{"compound": "In₂S₃", "space_group": "P6₁", "method": "r²SCAN+rVV10", "widest phonon gap [cm-1]": 7}
{"compound": "Ti₅Fe₄Cu", "space_group": "P4/mmm", "method": "DFT-r2SCAN", "magnon bandwidth [meV]": 444}
{"compound": "GaAlSbAs", "space_group": "R3m", "system": "p-type transport", "method": "HSE06 + spin-orbit coupling", "Seebeck coefficient at 900 K (doping 1e+18 per cm³) [μV/K]": -47, "Seebeck coefficient at 900 K (doping 1e+19 per cm³) [μV/K]": 63, "Seebeck coefficient at 900 K (doping 1e+20 per cm³) [μV/K]": 172}
{"compound": "GeS on WSi2N4", "method": "r²SCAN+rVV10", "interface dipole [eV]": 0.218}
{"compound": "Ti₂AuZn₆", "space_group": "Cmmm", "system": "197Au Mössbauer spectrum", "method": "DFT-r2SCAN", "quadrupole splitting (Au) [mm/s]": 0.81, "field gradient Vzz (Au) [×10²¹ V/m²]": 7.63, "field gradient's asymmetry (Au)": 0.16}
{"compound": "Mg₂FeRh₄Sn", "space_group": "P4/mmm", "method": "r²SCAN + spin-orbit coupling", "orbital moments (spins along c, Fe) [μB]": 0.060, "orbital moments (spins along c, Rh) [μB]": 0.019, "orbital moments (spins along a, Fe) [μB]": 0.057, "orbital moments (spins along a, Rh) [μB]": 0.018}
{"compound": "Pd₄Pt₂Sn", "space_group": "C2/m", "method": "DFT-r2SCAN", "field gradient Vzz (Pt) [×10²¹ V/m²]": 2.98, "field gradient's asymmetry (Pt)": 0.50}
{"compound": "As₁₀Te₃", "space_group": "R3̄m", "method": "r²SCAN+rVV10", "least unscreened plasma energy over polarisations [eV]": 1.35}
{"compound": "amorphous S₀.₇₆Sb₀.₁₉Se₀.₀₅", "method": "r²SCAN with HSE06's shift", "calculated Tauc gap [eV]": 2.060, "refractive index at 1550 nm": 2.356}
{"compound": "Cmce Ga(111) on P6322 CaTa4O11(10-12)", "method": "r²SCAN+rVV10", "remark": "this method failed a lab check: work of separation", "work of separation [J/m²]": 0.98}
{"compound": "CuSc7Cl12", "space_group": "R-3", "method": "DFT-HSE06", "sizes of the largest moments within atomic spheres (Sc) [μB]": 0.63}
{"compound": "OsBrCl3", "space_group": "P21/c", "system": "189Os Mössbauer spectrum", "method": "r²SCAN+rVV10", "quadrupole coupling (Os) [mm/s]": -4.41, "field gradient Vzz (Os) [×10²¹ V/m²]": -6.19, "field gradient's asymmetry (Os)": 0.86}
{"compound": "WO(P2O7)", "space_group": "C2/m", "system": "S on O's site, site 4i at 0.01 0 0.76, in the growth that favours it most", "method": "r²SCAN+rVV10 with HSE06 band edges", "formation energy with Fermi level at valence band top (charge +1) [eV]": -0.67, "formation energy with Fermi level at valence band top (charge 0) [eV]": 0.65}
{"compound": "BaY4Si5O17", "space_group": "P21/m", "system": "Ba on Y's site, site 4f at 0.35 0.66 0.02, in the growth that favours it most", "method": "r²SCAN with HSE06 band edges", "remark": "further charges may be stable", "formation energy with Fermi level in mid gap [eV]": 0.84}
{"compound": "LiIrGe", "space_group": "P4/nmm", "method": "DFT-r2SCAN", "quadrupole coupling size (Ir) [MHz]": 459, "highest NQR line (Ir) [MHz]": 229}
{"compound": "HfZr₃O₈", "space_group": "P1", "system": "niobium substitutional on hafnium (Nb_Hf)", "method": "r²SCAN with HSE06 band edges", "classical barrier to nonradiative capture (hole capture at charge 0) [eV]": 2.84}